| Formula | Symmetry | System | Method | Remark | Result |
|---|---|---|---|---|---|
| BaB6 | Pm-3m | -3.6% biaxial strain in the (110) plane | PBEsol | - | E(ε) − E(0) 35.28 meV per atom; average in-plane stress (σxx + σyy)/2 (tensile > 0) -15.26 GPa |
| ordered W0.25Mo0.75O3 | Pm | - | rVV10 | - | calculated min. direct gap 2.327 eV |
| MoNb2CN2 | P3m1 | - | r²SCAN | - | electronic density of states near the Fermi level (within about 0.2 eV) 0.515 states/eV per atom |
| Li3Ti2Zn3 intermetallic | P4mm | - | PBE | - | electronic density of states near the Fermi level (within about 0.2 eV) 0.845 states/eV per atom |
| Ga2Al2PAs3 | P-4m2 | - | HSE06@PBE | - | calculated min. direct gap 1.928 eV |
| SnSiS2Se2 | - | 2D sheet, in-plane strain: +3%, biaxial | HSE06@PBE | - | calculated band gap 1.02 eV |
| rh-diindium trioxide | - | strained +4.5% in shear between [1-100] and [0001] | r²SCAN | - | E(ε) − E(0) 5.274 meV per atom; σ_shear 2.914 GPa |
| PdCoNi2 intermetallic | F-43m | - | r²SCAN | - | electronic density of states near the Fermi level (within about 0.2 eV) 0.817 states/eV per atom; Fermi velocity averaged over the Fermi surface 3.549 10⁵ m/s; electron spin polarization in an energy window around EF -70.55 %; largest single-site spin moment (m_max) 2.142 μB |
| ordered Hf0.5Zr0.5O2 | P21/c | - | PBE | - | energy relative to the R-3m phase -34.46 meV per atom |
| tantalum titanium nitride TaTiN2 | Cm | - | PBEsol | - | formation energy from the elements -1.12 eV atom⁻¹ |
| SrCaNi4As4 | C2/m | +3% uniaxial strain along [100] | SevenNet-0 (machine-learned potential) | - | E(ε) − E(0) 2.465 meV per atom; uniaxial normal stress (compression negative) 1.521 GPa |
| Fe2Co3Ni3 intermetallic | P-4m2 | biaxially strained by +1% in the (001) plane | MEAM (force field) | - | E(ε) − E(0) 1.775 meV per atom; average in-plane stress (σxx + σyy)/2 (tensile > 0) 2.466 GPa |
| B2NSb | P-6m2 | - | rev-vdW-DF2 | - | theoretical density 4.247 g/cm^3; avg. NN distance rNN 1.940 angstrom; lattice parameter a 3.361 angstrom; lattice parameter c 6.290 angstrom; average distance from the Sb site to its 3 nearest neighbors 1.940 angstrom |
| ordered ZnS0.5Se0.5 | P3m1 | - | PBE | - | volume per atom 22.0 A^3/atom |
| sodium cobalt gallium oxide Na2CoGaO4 | C2/m | +2.4% uniaxial strain parallel to [010] | PET-OMat-S+D3(BJ) (machine-learned potential) | without LO-TO splitting | ω_max(Γ) 555 cm-1 |
| half-Heusler MgCuBi | - | - | PET-OMAD-S (machine-learned potential) | - | lowest zone-center optical phonon frequency (negative if imaginary) 139.1 cm-1 |
| FeRu intermetallic | P4/nmm | - | MACE-MPA-0 (machine-learned potential) | without LO-TO splitting | ω_max(Γ) 246 cm-1 |
| ordered Hf2.5Zr2.5Pt3 | Amm2 | - | PBEsol | - | formation energy from the elements -0.85 eV atom⁻¹ |
| bismuth oxyselenide (Bi2O2Se) | R3m | - | rev-vdW-DF2 | - | calculated min. direct gap 1.206 eV |
| yttrium scandium indium nitride YSc2InN4 | P4/mmm | - | PBE | - | lattice parameter a 3.316 angstrom; lattice parameter c 9.290 angstrom; theoretical density 5.683 g/cm^3; avg. NN distance rNN 2.290 angstrom |
| CuPt-ordered In0.5Ga0.5P | R3m | - | TPSS | - | volume per atom 23.4 A^3/atom |
| SeF4 | P212121 | - | PBE+D3(BJ) | - | directionally averaged hole effective mass (harmonic mean) 1.442 m₀ |
| Cd2Zn2S3Se | P3m1 | +1.2% uniaxial strain parallel to [1-100] | PBE+D3(BJ) | - | volume per atom 22.8 A^3/atom |
| MnFe2Ni | P3m1 | - | MEAM (force field) | without LO-TO splitting | ω_max(Γ) 258 cm-1 |